At the r2SCAN+rVV10 level, SrB2O4 in C2, monoclinic shows a modulus of rigidity of 39 GPa and a Young's modulus E of 101 GPa.